DFT results

formula & case & method & remark & q(EF = E_VBM), 4H-SiC [e] & lowest-formation-energy charge state at the 4H-SiC conduction band minimum [e] \\
\hline
interstitial H near the interface of SiO2 on the polar faces of 4H-SiC & 4.6 Å into the 4H-SiC from interface 1, the Si face, (0001), of 4H-SiC against SiO2, bonded to 1 C + 1 Si at charge +1, bonded to 3 Si at charge -1 & HISS & one site in one model; shallow levels aren't counted; its depth differs with its charge & 1 & -1 \\